Calculated properties

Task: estimate the optB88-vdW result for tetragonal TiRh (P4/mmm).
Answer: spin moment of Ti 0.00 μB

Task: estimate the r²SCAN+rVV10 result for hexagonal Ti2Ga (P63/mmc).
Answer: spin moment of Ti 1.02 μB

Task: estimate the DFT-r2SCAN result for TiOBr (Pmmn).
Answer: spin moment of Ti 0.66 μB

Task: estimate the vdW-DF3-opt2 result for tetragonal Na2Ti2As2O (I4/mmm).
Answer: spin moment of Ti 0.06 μB